[HISS] LaYPt2 [Amm2]: calculated bandgap energy = 0.00 eV